Calculated properties

Ag2 Be1 Hf1 S4 [I-42m] by r2SCAN0 -> volume 21.2 Å³ per atom
Ba2 Ga1 O6 V1 [Fm-3m] by r²SCAN -> volume 12.3 Å³ per atom
Ir1 Sb1 [Fm-3m] by TM -> volume 19.3 Å³ per atom
Ag2 V1 Zn5 [I4/mmm] by r²SCAN -> volume 14.8 Å³ per atom
Au2 In1 S4 Tl1 [P2221] by PET-MAD-S 1.6 (machine-learned potential) -> volume 25.4 Å³ per atom
Cu3Ge (tricopper germanide) [I4/mmm] by PET-OMat-S (machine-learned potential) -> volume 12.8 Å³ per atom
ordered Hf0.75Zr0.25O2 [R-3m], at a pressure of 15 GPa by r²SCAN -> volume 10.2 Å³ per atom
Ag1 F6 Na1 V1 [F-43m] by PET-OMat-S (machine-learned potential) -> volume 17.4 Å³ per atom
TiZr2C2 [Immm], +2% biaxial strain in the (001) plane by r²SCAN -> volume 14.9 Å³ per atom
Ga6NP4As [P3m1], at 7.5 GPa by optPBE-vdW -> volume 18.4 Å³ per atom
F4 Mn1 Zn1 [C2/c] by PET-OMat-S (machine-learned potential) -> volume 12.3 Å³ per atom
C2ZnN2 [I-42d] by r2SCAN+D3(BJ) -> volume 20.4 Å³ per atom
Al1 Hf1 N6 Zr4 [C2/m] by GGA-PBEsol -> volume 12.5 Å³ per atom
Al6 Nb1 W2 [C222], at a pressure of 6 GPa by CHGNet 0.3.0 (machine-learned potential) -> volume 15.1 Å³ per atom
Li2 Mg1 Sn1 [F-43m] by SevenNet-0 (machine-learned potential) -> volume 19.8 Å³ per atom
Ge4 Ni3 Pt1 [Pm], +1.5% uniaxial deformation along [010] by MACE-MPA-0 (machine-learned potential) -> volume 14.6 Å³ per atom
Bi1 Lu1 O4 [P21/c], +0.5% uniaxial deformation along [001] by HSE06 -> volume 13.2 Å³ per atom
Au5 Fe3 [Cmmm] by r²SCAN -> volume 15.8 Å³ per atom
F3 Pd1 Tl1 [Pm-3m] by MACE-MPA-0 (machine-learned potential) -> volume 16.4 Å³ per atom
ferrocene (C10H10Fe) [P21/c], at a pressure of 1 GPa by rVV10 -> volume 8.3 Å³ per atom
Al3 Hf4 [P6/mmm] by r²SCAN -> volume 19.0 Å³ per atom
C1 Si1 Ti1 V1 [P-3m1], -2.4% uniaxial deformation along [0001] by HSE06 -> volume 11.7 Å³ per atom
Br6 Pt1 Ta1 [C2/m] by r2SCAN+rVV10 -> volume 29.1 Å³ per atom
La2RhIn4Pb2 [I4/mmm] by MACE-MPA-0 (machine-learned potential) -> volume 27.5 Å³ per atom